First-principles data

formula  case  method  remark  lower limit of the ALD temperature window (scanned from 50 to 400 °C) [°C]  top of the ALD temperature window over a 50 to 400 °C sweep [°C]
ruthenium thermal ALD on Ru(0001), precursor RuO4, second reactant CH3CH2I, third reactant H2  doses: 10 Pa for 2 s then 100 Pa for 10 s then 100 Pa for 10 s, with 5 s purges  a mean-field microkinetic model on optB88-vdW//rev-vdW-DF2 (worse than guessing on published processes)  this model missed its lab check  175  400